{"formula": "w-AlN", "case": "Be substituting for Al adjacent to Ti substituting for Al, charge +1, spin 1/2, about Cs symmetry, nucleus: Al with 4 N at 1.89 to 1.90 Å, 2.84 Å from the atom with the most spin", "xc": "hybrid DFT (HSE06)", "remark": "the isotropic part lacks core polarization", "smallest-magnitude principal component of A(²⁷Al) [MHz]": 6.34, "intermediate-magnitude principal component of A(²⁷Al) [MHz]": 6.35, "largest-magnitude principal component of A(²⁷Al) [MHz]": 7.57}
{"formula": "additional O atom in a-W4N", "case": "mean over cells, no tunneling", "xc": "PBEsol + harmonic transition-state theory on rescaled r2SCAN geometries and vibrations", "remark": "not checked against measurements; a site's energy may be too low, if the glass itself settled; a most stable site has a host atom moved to another place, and a lower one may have been missed; the glass itself settled at a site, which makes this unsure; a cell of the glass isn't fully settled; the settled glass's own saddles weren't calculated, which makes the barrier unsure; the search's rougher settings may have chosen the wrong site or path; for H in metallic glasses such barriers are mostly above the measured ones; a learned potential made the glass; may be off by several orders of magnitude", "log10 of the diffusion coefficient in m²/s at 25 °C": -43.5, "log10 of the diffusion coefficient in m²/s at 100 °C": -36.1, "log10 of the diffusion coefficient in m²/s at 400 °C": -22.9}
{"formula": "reaction MoO(acac)2* → Mo(acac)2* + O* on Mo(111)", "case": "acac: acetylacetonate", "xc": "harmonic transition-state theory on r2SCAN+rVV10//rev-vdW-DF2", "remark": "the same calculation in rev-vdW-DF2 missed its lab check on barriers", "200 °C forward rate constant, log10(k/s⁻¹)": 5.1, "300 °C forward rate constant, log10(k/s⁻¹)": 6.4, "400 °C forward rate constant, log10(k/s⁻¹)": 7.3, "lg(k_rev/s⁻¹) at 300 °C, site-normalised, unit coverages": 6.2}
{"formula": "clean W(110)", "case": "Mg atom (bonded to 2 C, and to 4 W of the surface) of intact adsorbed MgCp2, coverage 0.88 per nm²", "xc": "r2SCAN on r2SCAN+rVV10 geometries", "remark": "partly dissociated, with a bond stretched by over 18%", "ground-state Bader charge of Mg [e]": 1.54, "q_Bader(Mg) with the core hole (hole charge included) [e]": 1.29, "change in adsorbate Bader electron population from the ground state to the core-hole state (overestimates electron transfer)": 1.24}
{"formula": "bixbyite In2O3(111) ALD starting surface with 3.4 bridging hydroxyls (OH) per nm²", "case": "reaction O-InMe2* + OH → O-InMe(OH)* + Me (ligand's substitution by a radical; following O-H* + InMe3 → O-InMe2* + CH4; the grafted In is bonded to one O and one OH of the surface), 1.78 nm² cell", "xc": "r2SCAN+rVV10", "remark": "not checked against measurements; a barrierless path may exist; a lower path may exist", "TS energy vs. separated reactants [eV]": -1.22, "energy barrier of the reverse surface reaction, from adsorbed products [eV]": 0.32}
{"formula": "gaseous NbCl4(OSiMe3)⁺", "case": "doublet, cation of: tetrachloro(trimethylsiloxo)niobium", "xc": "ωB97X-D3(BJ)", "highest Hirshfeld-partitioned spin population at a single Cl center": 0.50, "Hirshfeld group spin population of OSi(CH3)3": 0.00}
{"formula": "Al(N(CH3)2)3 adsorbed on Al/Ni-terminated NiAl(110) precovered with 2.4 acac per nm²", "case": "1.64 nm² cell, acac: acetylacetonate", "xc": "RPBE//rev-vdW-DF2", "remark": "the same calculation in rev-vdW-DF2 missed its lab check on clean surfaces", "adsorption energy ΔE_ads (exothermic negative) [eV]": 3.83, "adsorption energy relative to that on the clean surface (positive = destabilized) [eV]": 4.58}
{"formula": "monoclinic O2Zr", "case": "Sb substituting for Zr, net spin 1 μB at charge 0 and 0 μB at charge -1", "xc": "DD-r2SCAN", "remark": "one charge is never the lowest (negative U); such barriers missed their lab check, and real ones can be far lower", "classical activation energy for electron capture at charge 0, from the CC diagram [eV]": 0.59, "electron capture barrier from Marcus theory (initial charge state 0) [eV]": 0.50}
{"formula": "Ru(0001)-(2×2) with 0.25 ML of O in hcp sites", "case": "In atom (in C2H6In; bonded to 2 C, and to O of the surface) of the adsorbed product of the step InMe3 → InMe2* + Me*, coverage 0.99 per nm²", "xc": "r2SCAN ΔSCF on r2SCAN+rVV10 geometries", "remark": "its lab check passed, but had no case like this; its calibration, in a metal, may not carry over; the product may have lower forms", "In 3d5/2 core-level binding energy (CLBE, Fermi-level reference, aligned to one measured peak) [eV]": 445.44}
{"formula": "monoclinic HfO2", "case": "Mg substituting for Hf adjacent to W substituting for Hf, charge -1, spin 1/2, about C1 symmetry, nucleus: O with 1 W at 1.93 Å and 2 Hf at 2.13 to 2.17 Å, 1.93 Å from the atom with the most spin", "xc": "DD-PBE0 on HSE06 geometries", "a_iso(¹⁷O) [MHz]": 3.05, "¹⁷O dipolar hyperfine coupling T (A∥ = a_iso + 2T) [MHz]": -5.43, "¹⁷O quadrupole coupling constant [MHz]": -2.58, "local spin population from Voronoi analysis [electrons]": 0.033}
{"formula": "CZr", "sg": "No. 225", "case": "interstitial Mo diffusion", "xc": "PBEsol on r2SCAN geometries", "remark": "not checked against measurements", "3D migration barrier [eV]": 0.68, "highest saddle-point energy along the Mo diffusion path relative to bulk Mo [eV]": 9.37}
{"formula": "gaseous GeH(OH)3", "case": "name: trihydroxygermane", "xc": "binary-encounter-Bethe (BEB) theory on G0W0 levels//ωB97X-D3(BJ)", "remark": "not checked against measurements", "electron kinetic energy at the ionisation cross-section peak (E_peak) [eV]": 87}
{"formula": "reactant complex of the gas-phase ligand exchange Cu(P(CH3)3)(acac) + AlCl3 → Cu(P(CH3)3)Cl + Al(acac)Cl2", "case": "singlet; acac: acetylacetonate", "xc": "ωB97X-D3(BJ)", "S_rel (298 K, 1 bar, separated reactants as zero) [J/(mol K)]": -188.1, "sum of Hirshfeld charges on the atoms of the first reactant [e]": 0.31}
{"formula": "polar Pca2₁ phase of Hf0.5Zr0.5O2 with 3.12 cat.% Ge and 3.12 cat.% Ce", "case": "stress-free, one quasi-random Hf15Zr15GeCeO64 cell, single domain, axis 1 the long one and 3 along the polarization as counted from fluorite", "xc": "DFT (LDA)", "remark": "not checked against measurements", "piezoelectric stress coefficient e33 [C m⁻²]": -1.71, "piezoelectric stress coefficient e31 [C m⁻²]": -1.34, "piezoelectric stress coefficient e32 [C m⁻²]": -1.57, "piezoelectric stress coefficient e15 [C m⁻²]": -0.16, "piezoelectric stress coefficient e24 [C m⁻²]": 0.78}
{"formula": "gaseous Mo(MeCp)(CO)(NO)", "case": "name: carbonyl(methylcyclopentadienyl)(nitrosyl)molybdenum", "xc": "G0W0@ωB97X-D3(BJ)//ωB97X-D3(BJ)", "remark": "not checked against measurements", "binding energy of occupied level 13 counted down from the HOMO, degenerate levels counted once [eV]": 15.8, "binding energy of occupied level 14 counted down from the HOMO, degenerate levels counted once [eV]": 17.2, "binding energy of occupied level 15 counted down from the HOMO, degenerate levels counted once [eV]": 17.9, "binding energy of occupied level 16 counted down from the HOMO, degenerate levels counted once [eV]": 18.1, "binding energy of occupied level 17 counted down from the HOMO, degenerate levels counted once [eV]": 18.5, "binding energy of occupied level 18 counted down from the HOMO, degenerate levels counted once [eV]": 20.6}
{"formula": "first transition state in the aqueous cleavage of the Si-H bond of SiH(OH)2-H by F⁻", "case": "3 further explicit waters, etchant at 1 mol/L, associative path; at this point: Si-F forms", "xc": "B3LYP-D4/C-PCM", "internuclear distance of the scissile Si–H bond to the leaving group [Å]": 1.472, "imaginary frequency magnitude [cm⁻¹]": 46, "Si···F distance for the bond being formed [Å]": 2.546, "entering group–reaction centre–leaving group angle [degrees]": 73}
{"formula": "NNb", "sg": "No. 187", "case": "Ni diffusion via vacancies, on Nb's site, paired with a vacancy of Nb", "xc": "optB86b-vdW on r2SCAN geometries", "remark": "not checked against measurements; activation energies built on it missed their lab check", "barrier to migration parallel to the (001) plane [eV]": 2.64, "upper bound on the 3D migration barrier [eV]": 3.48, "peak energy of the highest impurity–vacancy exchange step, measured from the most strongly bound impurity–vacancy pair [eV]": 1.42}
{"formula": "CoSi", "sg": "No. 198", "case": "C atoms randomly occupying interstitial sites, 6.2 per 100 lattice sites, begun with parallel moments", "xc": "DFT-PBEsol", "remark": "the interstitials may not be on their most stable site; a cell changed shape, which a film might not allow; not fully relaxed", "DOS at E_F [states/(eV atom)]": 0.35}
{"formula": "hydrogen at the [1-10] tilt Σ11 (332) symmetric coincidence-site-lattice grain boundary in FCC Cu", "case": "one solute atom per 1.20 nm²", "xc": "DFT-PBEsol", "remark": "only its sign in r2SCAN was checked against measurements", "Rice-Wang change in cleavage work per impurity atom (negative when embrittling), impurity at its minimum-energy site on either cleaved surface [eV]": -0.61}
{"formula": "the reaction HCOOH* → COOH* + H* on Rh(111) precovered with 1.9 (Cp) per nm²", "case": "1.57 nm² cell", "xc": "harmonic transition-state theory on optB88-vdW//rev-vdW-DF2", "remark": "the same calculation in rev-vdW-DF2 missed its lab check on clean surfaces' barriers", "lg(k_rev/s⁻¹) at 300 °C, site-normalised, unit coverages": 3.2}
{"formula": "non-crystalline Ga-Zn oxide of metal composition Ga:Zn = 2:1", "case": "O atom (bonded to 2 Ga and 1 Zn; 3.26 Å from the defect) at an O vacancy with one H 3.0 Å away (charge -1; as H on metal; the missing O was bonded to 2 Ga and 2 Zn; the metals nearest to the vacant site are Ga at 1.1 Å, Ga at 1.7 Å, Zn at 2.5 Å, Ga at 3.2 Å and Zn at 3.4 Å)", "xc": "LAK on r2SCAN geometries", "remark": "such values missed their lab check; a learned potential made the glass; metals trap two of the electrons; includes a lasting rearrangement of the glass", "¹⁷O quadrupolar coupling constant C_Q [MHz]": 5.76}
{"formula": "reactant complex of the gas-phase protolysis Co(tmeda)Cl2 + CH3CH(CH3)OH → Co(CH3CH(CH3)O)(tmeda)Cl + HCl", "case": "quartet; tmeda: tetramethylethylenediamine", "xc": "r2SCAN-D4//ωB97X-D3(BJ)", "remark": "not checked against measurements", "ΔH(298 K) relative to separated reactants [kJ/mol]": -47.3}
{"formula": "β-Ga2O3", "case": "Fe substituting for Ga adjacent to Zn substituting for Ga, in its lowest form at each charge", "xc": "DD-r2SCAN", "remark": "not checked against measurements", "E(−/0) - E_VBM [eV]": 1.65, "pressure coefficient of the (0/-1) charge transition level with respect to the valence band edge [meV/GPa]": 19, "pressure derivative of the (0/-1) level depth below the conduction-band minimum [meV/GPa]": 26}
{"formula": "the first transition state in the aqueous cleavage of the Zn-O bond of Zn(OH)(H2O)2-OGa(OH)2(H2O) (a cluster model of an oxide of In, Ga, Zn or Sn, such as IGZO or ITO) by HF2⁻", "case": "3 further explicit waters, etchant at 1 mol/L, a path on which the metal first binds the new group; at this point: Zn-F forms", "xc": "B3LYP-D4/C-PCM", "imaginary frequency magnitude [cm⁻¹]": 95, "entering group–reaction centre–leaving group angle [degrees]": 95}